Calculated properties

| crystal | case | theory | remark | result |
|---|---|---|---|---|
| a-SiO2 (4.1 OH/nm²) | SnCl4 adsorbed, 1.45 nm² cell | transition-state theory on ωB97M-V//r2SCAN+rVV10 | not checked against measurements; one patch of a glass that a learned potential made; the slab has a lower form | Arrhenius activation energy of molecular desorption (250 °C) 0.63 eV; log10 of the rate constant of molecular desorption in s⁻¹ (150 °C) 8.7; log10 of the rate constant of molecular desorption in s⁻¹ (250 °C) 10.1; log10 of the rate constant of molecular desorption in s⁻¹ (350 °C) 11.1; log10 of the rate constant of molecular desorption in s⁻¹ (450 °C) 11.8 |
| bare tungsten(110) | tetrakis(dimethylamido)hafnium adsorbed on a full inhibitor layer of N,N-dimethylaniline (bound by PhNMe2 → C8H10N* + ½ H2; 2.0 per nm²), 1.48 nm² cell | transition-state theory on r2SCAN+rVV10 | not checked against measurements; with estimated vibrations | Arrhenius activation energy of molecular desorption (250 °C) 0.80 eV; log10 of the prefactor of molecular desorption in s⁻¹ (250 °C) 19.1; log10 of the rate constant of molecular desorption in s⁻¹ (150 °C) 9.5; log10 of the rate constant of molecular desorption in s⁻¹ (250 °C) 11.4; log10 of the rate constant of molecular desorption in s⁻¹ (350 °C) 12.6 |
| a-HfO2 (6.7 OH/nm²) | (cyclopentadienyl)tris(dimethylamido)hafnium adsorbed on a full inhibitor layer of methanesulfonic acid (bound by MeSO3H + OH* → CH3SO3* + H2O; 4.2 per nm²), 1.19 nm² cell | transition-state theory on HSE06-D3(BJ)//r2SCAN+rVV10 | not checked against measurements; one patch of a glass that a learned potential made; with estimated vibrations | Arrhenius activation energy of molecular desorption (250 °C) 0.76 eV; log10 of the rate constant of molecular desorption in s⁻¹ (150 °C) 10.0; log10 of the rate constant of molecular desorption in s⁻¹ (250 °C) 11.8; log10 of the rate constant of molecular desorption in s⁻¹ (350 °C) 13.0 |
| amorphous Si3N4 with 4.3×10¹⁴ cm⁻² NH2 and 4.3×10¹⁴ cm⁻² NH | (2,4-dimethylpentadienyl)(ethylcyclopentadienyl)ruthenium adsorbed, 1.16 nm² cell | transition-state theory on r2SCAN+rVV10 | not checked against measurements; one patch of a glass that a learned potential made; the slab has a lower form | Arrhenius activation energy of molecular desorption (250 °C) 0.85 eV; log10 of the prefactor of molecular desorption in s⁻¹ (250 °C) 18.1; log10 of the rate constant of molecular desorption in s⁻¹ (150 °C) 7.9; log10 of the rate constant of molecular desorption in s⁻¹ (250 °C) 9.9; log10 of the rate constant of molecular desorption in s⁻¹ (350 °C) 11.2; log10 of the rate constant of molecular desorption in s⁻¹ (450 °C) 12.1 |
| a-Al2O3 (7.2 OH/nm²) | tricarbonyl(cycloheptatriene)molybdenum adsorbed on a full inhibitor layer of acetic acid (bound by AcOH + OH* → C2H3O2* + H2O; 5.4 per nm²), 1.11 nm² cell | transition-state theory on optB88-vdW//r2SCAN+rVV10 | not checked against measurements; one patch of a glass that a learned potential made; the reference layer relaxed to a lower form; the slab has a lower form; with estimated vibrations | Arrhenius activation energy of molecular desorption (250 °C) 0.77 eV; log10 of the rate constant of molecular desorption in s⁻¹ (150 °C) 8.7; log10 of the rate constant of molecular desorption in s⁻¹ (250 °C) 10.5; log10 of the rate constant of molecular desorption in s⁻¹ (350 °C) 11.7 |
| bare Ru(0001) | tricarbonyl(trimethylenemethane)ruthenium adsorbed on a full inhibitor layer of HCOOH (bound by HCOOH → CHO2* + ½ H2; 7.6 per nm²), less one molecule per cell,, 1.57 nm² cell | transition-state theory on r2SCAN+rVV10 | not checked against measurements; the inhibitors move aside, over an unknown barrier; with estimated vibrations | Arrhenius activation energy of molecular desorption (250 °C) 0.86 eV; log10 of the prefactor of molecular desorption in s⁻¹ (250 °C) 18.2; log10 of the rate constant of molecular desorption in s⁻¹ (150 °C) 7.9; log10 of the rate constant of molecular desorption in s⁻¹ (250 °C) 9.9; log10 of the rate constant of molecular desorption in s⁻¹ (350 °C) 11.2 |
| bare copper(111) | (cyclopentadienyl)tris(dimethylamido)hafnium adsorbed on a full inhibitor layer of CF3COOH (bound by CF3COOH → C2O2F3* + ½ H2; 6.1 per nm²), less one molecule per cell,, 1.48 nm² cell | transition-state theory on optB88-vdW//r2SCAN+rVV10 | not checked against measurements; the adsorbed precursor is ionized, so this holds only at about one per cell; with estimated vibrations | Arrhenius activation energy of molecular desorption (250 °C) 1.19 eV; log10 of the rate constant of molecular desorption in s⁻¹ (150 °C) 4.9; log10 of the rate constant of molecular desorption in s⁻¹ (250 °C) 7.6; log10 of the rate constant of molecular desorption in s⁻¹ (350 °C) 9.4 |